Calculated properties

C on Ga's site with added H near the interface of Si3N4 on the polar faces of GaN (at a depth of 5.7 Å in GaN, measured from interface 1 between its Ga face (0001) and Si$_3$N$_4$) was studied in HISS (remark: one site in one model; the passivant doesn't stay bonded at the defect; the same calculation in HSE06 missed its lab check), where its ε(+2/0) − E$_{VBM}$, GaN equals 2.67 eV.

A Ga atom (bonded to 4 O; 3.88 Å from the defect) at interstitial H (charge +1; as a hydroxyl; nearest metals Zn at 2.3 Å, Zn at 2.4 Å, Ga at 2.5 Å, Zn at 2.8 Å and Zn at 3.0 Å) in amorphous gallium zinc oxide with an atomic Ga:Zn ratio of 1:2 was studied in HSE06 on r2SCAN geometries (remark: such values missed their lab check; a learned potential made the glass), where its ⁷¹Ga quadrupolar coupling constant C_Q equals -18.9 MHz.

The vacancy–Mg complex (V$_\text{O}$–Mg$_\text{Sc}$) in C-type Sc$_2$O$_3$ (charge -1, on the Sc site with 6 O at 2.12 Å, atom: Mg with 5 O at 2.08 to 2.13 Å, part of the defect) was studied in PBEsol ΔSCF on r2SCAN geometries (remark: such values missed their lab check, which had only other elements; the frozen core may make Mg's shifts 10 to 20% too large), where its Mg 2p core-level binding energy shift relative to substitutional Mg on the Sc site in charge state -1 equals -0.32 eV.

cubic GaSb [F$\bar{4}$3m] ((100) equi-biaxial tensile straining with free Poisson relaxation perpendicular to the plane) was studied in HSE06 on r2SCAN geometries (remark: not checked against measurements), where its ideal biaxial tensile strength (estimated at the r2SCAN strain of maximum stress) equals 7.89 GPa.

An O atom (bonded to C; O-C 1.15 Å; one of 2 alike) of intact adsorbed dicobalt hexacarbonyl tert-butylacetylene on clean RuAl(110) (coverage 1.00 × 10¹⁴ cm⁻²) was studied in r2SCAN on r2SCAN+rVV10 geometries (remark: partly dissociated, with a bond stretched by over 18%; at best metastable, as a reacted form is lower), where its ground-state partial charge on O from Bader analysis equals -1.15 e and its range of initial-state O 1s core-level shifts among like atoms (max − min) equals 0.42 eV.

The band of the Si-Cl stretch of Cl bonded to Hf and Si (mixed with the symmetric Si-Cl stretch of Cl bonded to Si; skeletal bend at Si bonded to three Cl and O; one mode per cell) at the reacting site after the step SiCl4 → SiCl3* + Cl* on bare m-HfO$_2$($\bar{1}$11) (A$_{cell}$ = 1.3 nm²) was studied in r2SCAN+rVV10 (remark: the product may have lower forms), where its average length of the stretching bonds equals 2.084 Å, its interatomic force constant along the bond axis, from the Cartesian Hessian equals 11.1 eV/Å² and its assigned motion's contribution to the vibrational band equals 42 %.

A He interstitial defect in tetragonal RuO$_2$ [P4$_2$/mnm] (most favorable site, He coordination: 6 O + 2 Ru, reference state: He(g)) was studied in r2SCAN+rVV10 on rescaled r2SCAN geometries (remark: not checked against measurements; run without spin, though r2SCAN would give the crystal moments), where its dissolution energy neglecting zero-point vibrations equals 2.11 eV and its heat of solution with the ZPE correction calculated in r2SCAN equals 2.22 eV.

the reaction Ru(acac)2(CO)2* + O* → Ru(CH3C(O)CHC(CH2)O)(acac)(CO)2* + OH* on Ru(10-15) precovered with 5.9 O per nm² (1.69 nm² cell, acac: acetylacetonate) was studied in r2SCAN+rVV10//rev-vdW-DF2 (remark: the same calculation in rev-vdW-DF2 missed its lab check on clean surfaces' barriers; the layer rearranges into a higher form than its reference, and a lower one may exist; the search may have missed a lower arrangement of the layer; the clean surface's cell may differ in width), where its transition-state destabilization relative to the clean surface, both energies referenced to the gas (positive = less stable) equals 2.61 eV.

The etch step (*N)2(*NH)SiH + HF(g) + HF(g) → (*N)2SiHF···*NH2 + HF(g) (HF adding across the Si-N back bond (to *NH), with a second HF as the proton's relay) on β-Si$_3$N$_4$(0001) with 6.0 × 10¹⁴ Si-H and 6.0 × 10¹⁴ NH cm⁻² (1.50 nm² slab model) was studied in rev-vdW-DF2//r2SCAN+rVV10 (remark: r2SCAN+rVV10 missed its lab check on barriers), where its activation energy from the adsorbed state equals 0.55 eV, its transition-state energy relative to the separated reactants equals -0.43 eV, its activation energy of the reverse reaction starting from the adsorbed products equals 0.06 eV and its largest forward energy span between any two states of the reaction profile, including desorption equals 1.02 eV.

Hf$_{0.5}$Zr$_{0.5}$O$_2$ in space group Pca2₁ (No. 29) ((101) thin film, -1% epitaxial strain, one Hf$_{16}$Zr$_{16}$O$_{64}$ SQS supercell, lowest unconstrained path found for ferroelectric switching of 32 f.u.) was studied in r2SCAN+rVV10 (remark: not checked against measurements), where its switching barrier E$_b$ equals 52.4 meV per formula unit.

the aqueous conversion of [Fe(CN)2(H2O)4]⁺ (octahedral, doublet, ligand bound by 2 C) to [Fe(CN)(HCN)(OH)(H2O)3]⁺ (octahedral, sextet, ligand bound by 1 C and 1 N, protonated at C) (balanced by liquid water; ligand, in any protonation state: cyanide) was studied in LC-ωPBE-D3(BJ)/SMD//B3LYP-D4 with no outer waters (remark: not checked against measurements), where its standard free energy change ΔG° at 25 °C equals 4.8 kJ/mol.

Within rev-vdW-DF2, an ordered monolayer of the aminosilane C8H21NSi (O-H* + R-SiMe2(NMe2) → O-SiMe2R* + HNMe2, R = butyl) on Si(111), with one OH on each top Si atom (coverage 3.13 molecules nm⁻², 2 per surface cell) (remark: this kind of calculation missed its lab check) is found to have a monolayer thickness d between the uppermost atoms of the uncoated substrate and of the molecules, neglecting H of 6.5 Å.

A Cd substitutional on Ti in tetragonal TiSrO$_3$ (charge -1, spin 1/2, about C1 symmetry, nucleus: Cd with 6 O at 2.14 to 2.22 Å, part of the defect, 4.38 Å from the atom with the most spin) was studied in HSE06 (remark: this charge is never the stable one; some of the distortion may be the host's own; the isotropic part lacks core polarization), where its ¹¹¹Cd isotropic hyperfine coupling constant equals 62.5 MHz and its anisotropic ¹¹¹Cd hyperfine coupling constant b (A∥ = a + 2b) equals -17.6 MHz.

Within r2SCAN on HSE06 geometries, the Sn–Hf complex (Sn$_\text{Si}$–Hf$_\text{Si}$) in quartz (SiO$_2$) [P3$_2$21] (charge +1, spin 1/2, about C1 symmetry, nucleus: O with 1 Sn at 2.01 Å and 1 Hf at 2.28 Å, with the most spin) (remark: in a test radical the isotropic part was over 25% off the all-electron value) is found to have an isotropic hyperfine parameter a for ¹⁷O of -96.0 MHz and a ¹⁷O anisotropic HFCC A$_{aniso}$ (A∥ = A$_{iso}$ + 2A_aniso) of -128 MHz.

Interstitial Rh diffusion in cubic NbC [Fm$\bar{3}$m] was studied in r2SCAN, where its Bader charge of Rh in the lowest-energy configuration equals -0.16 e, its μ(Rh) in the lowest-energy state equals 0 μB, its ΔV$_{rel}$ (ground state) equals 23.4 Å^3, its nearest rhodium-carbon separation in the lowest-energy state equals 2.06 Å and its nearest rhodium-niobium separation in the lowest-energy state equals 2.36 Å.

Within HISS, a Te substitutional on O in cubic In$_2$O$_3$ (N↑ − N↓ equivalent to 0 μB at q = +2 and 1 μB at q = +1) (remark: one charge is never the lowest (negative U); from an extrapolated curve; such barriers missed their lab check, and real ones can be far lower) is found to have a classical activation energy for electron capture at charge +2, from the CC diagram of 0.07 eV and an E$_b$ (Marcus), electron capture, q = +2 of 0.08 eV.

N on O's site next to Si on La's site in hexagonal La2O3 [P-3m1] (charge -2, at a 6-fold site of O, C1 but nearly Cs symmetry) was studied in HSE06 at r2SCAN's lattice, where its average Si–O bond length over 2 bonds to the defect Si equals 1.761 Å and its nitrogen–silicon bond distance in the defect center equals 1.803 Å.

The Si–Ca complex (Si$_\text{Al}$–Ca$_\text{Al}$) in α-Al$_2$O$_3$ (charge +2, spin 1, about C1 symmetry, nucleus: Al with 6 O at 1.80 to 2.20 Å, 2.2 Å from the atom with the most spin) was studied in PBEsol on HSE06 geometries, where its quadrupole coupling constant C$_Q$(²⁷Al) equals -6.82 MHz and its local spin population from Voronoi analysis equals -0.002 electrons.

Within LAK on r2SCAN geometries, an O atom (bonded to 1 In and 3 Zn; 2.75 Å from the defect) at an O vacancy (charge +2; the missing O was bonded to 2 In and 2 Zn; nearest metals In at 2.2 Å, Zn at 2.2 Å, In at 2.3 Å, Zn at 2.8 Å and Zn at 3.4 Å) in amorphous indium zinc oxide with an atomic In:Zn ratio of 1:2 (remark: such values missed their lab check; a learned potential made the glass; the sign means little, as η is near 1) is found to have an oxygen-17 quadrupolar coupling C_Q of -2.10 MHz.

Within LDA, vacancy-compensated Gd-doped Pca2₁ HfO$_2$, Gd on 6.25% of cation sites and vacancies on 1.56% of O sites (+2% biaxially strained (111) film, disorder represented by a single Hf$_{30}$Gd$_2$O$_{63}$ SQS, concerted polarization flip via Pbcm as the oxygens pass between cations from one side of their plane to the other) (remark: not checked against measurements) is found to have a switching barrier E$_b$ of 170.2 meV per formula unit, an energy difference between the reversed and initial states at fixed dopant positions of -2.6 meV per formula unit and a spontaneous polarization P$_s$ (half the switched charge along c) of 69.7 μC/cm².

Interstitial In diffusion in hexagonal TaB$_2$ [P6/mmm] was studied in optB86b-vdW on r2SCAN geometries (remark: not checked against measurements), where its barrier to migration parallel to the (001) plane equals 2.24 eV, its upper-bound activation energy for migration in three dimensions equals 4.92 eV, its dissolution energy of In at the rate-limiting saddle point (reference: bulk indium) equals 14.54 eV, its energy of the true interstitial relative to the lowest-energy configuration, in which it occupies a host site equals 0.54 eV and its diffusion barrier between interstitial sites, excluding paths that rest on a host atom's site equals 4.37 eV.

Within rev-vdW-DF2, a bilayer of GaSe-type Ga2SSe (S-Ga-Ga-Se from the bottom) on GaS midway between AbbA BaaB and AbbA CbbC stacking (anion positions in capital letters, lowest plane first, strained to remove the lattice mismatch) (remark: not checked against measurements; sensitive to the choice of valence shells) is found to have an energy relative to AbbA BaaB stacking of 12.85 meV per unit cell and a van der Waals gap (distance between facing atomic planes) of 3.234 Å.

Within HISS, a Si vacancy near the interface of SiO2 on Si(111) (0.7 Å into the Si from interface 2, at a site bonded to 1 O + 3 Si) (remark: one site in one model; one charge is only metastable; the same calculation in HSE06 missed its lab check) is found to have a Fermi energy relative to the Si VBM at which charge states -1 and -2 are equally stable of 1.81 eV.

Within r2SCAN+rVV10//rev-vdW-DF2, Pt(PF$_3$)$_3$ on Pt(111) (remark: the same calculation in rev-vdW-DF2 missed its lab check; some starts fell apart, so it may be short-lived) is found to have a formation energy relative to Pt(s), HF(g), PH$_3$(g) and H$_2$(g) of -8.45 eV.

surface reaction Ti(CH$_3$)Cl$_3$* → TiCl$_3$* + CH$_3$* over Si-terminated C54-phase TiSi$_2$(111) pre-covered by 5.9 I atoms per square nanometre (lateral cell area: 1.36 nm²) was studied in rev-vdW-DF2 (remark: this method missed its lab check on clean surfaces' barriers; an adsorbed state may be short-lived; the layer has a lower arrangement that the search missed; only an estimate, as no saddle converged), where its activation barrier relative to the adsorbed reactant equals 0.49 eV.

A surface Co atom (bonded to 9 Co, and to C of the adsorbate; 0.1 Å above the adsorbate-free surface's top heavy atom; one of 3 alike) beside reacted COS (split into CO (on Co) and S (on Co)) on clean Co(0001) (coverage 1.19 × 10¹⁴ cm⁻²) was studied in r2SCAN on r2SCAN+rVV10 geometries (remark: other products may be lower), where its ground-state partial charge on Co from Bader analysis equals 0.09 e, its Bader charge on core-ionised Co, counting the hole's positive charge equals -0.03 e, its Co local magnetic moment (spin part, ground state) equals 1.62 μB and its spin moment on the cobalt atom in the core-hole final state equals 0.34 μB.

a Ga vacancy near the HfO$_2$/GaN(0001) interface (GaN side of interface 1, 3.5 Å in, Ga-face GaN(0001) in contact with HfO$_2$, bonded to 4 N, E$_F$ at VBM of GaN, against α-Ga) was studied in HISS (remark: one site in one model; the defect moves or rebonds away from this site; includes a wider rearrangement of the stack; not converged with the cell's size; an unsure charge correction; a hybrid's energy for a metal is a doubtful reference; not checked against measurements), where its formation energy (q = +4) equals 0.90 eV.

Within RPBE//rev-vdW-DF2, the transfer of one oxygen atom from HCOOH* to the surface, leaving CHOH*, on Ir(211) initially covered with 1.6 EtCp groups/nm² (lateral cell area: 1.82 nm²) is found to have an activation barrier relative to the adsorbed reactant of 0.74 eV and an E$_a$ of the reverse step, with the products adsorbed apart as the reference of 1.51 eV.

Within HSE06 ΔSCF, an O atom (bonded to 2 Si at 1.63 to 1.64 Å with an angle of 129°; 2.7 Å from the defect's centre; 0.5 Å into the amorphous SiO2 from the interface) at N on C's site with added H (charge 0; 2.1 Å into the 4H-SiC from the interface) in a stack of SiO2 on 4H-SiC(11-20) (remark: atoms' shifts narrowly missed their lab check; one small model of the interface) is found to have an E$_B$(O 1s, with defect) − E$_B$(O 1s, same atom without defect) of 0.23 eV.

the gas-phase ligand exchange SnCl2 + SiH3N(CH3)2 → Sn(N(CH3)2)Cl + SiH3Cl was studied in ωB97X-D3(BJ), where its entropy of reaction at 298 K and 1 bar equals -16.6 J/(mol K) and its ZPE correction to ΔH$_{rxn}$ equals -0.1 kJ/mol.

Within r2SCAN + one-dimensional multiphonon theory with HSE06 coupling, a Ti substitutional on Hf in ordered Hf$_{0.5}$Zr$_{0.5}$O$_2$ [Pc] (N↑ − N↓ equivalent to 0 μB at q = 0 and 1 μB at q = -1) (remark: from an extrapolated curve; such values missed their lab check badly, and real capture can be far faster) is found to have an electron-capture cross section of the 0 charge state at 300 K, direct multiphonon process of 2.3e-15 cm².

Within r2SCAN on r2SCAN+rVV10 geometries, a free-standing (101) film of 6 cation layers cut from anatase (I41/amd) TiO2 (2×1 cell, bare, doped with 1 Mg for Ti and 1 O vacancy per 39 Å² cell, dopants in the middle layers) (remark: not checked against measurements) is found to have a solution energy (taking up rock-salt MgO and giving off rutile TiO2) of 1.457 eV per Mg and an absolute value of the change in the vacuum potential jump on dopant incorporation of 0.06 eV.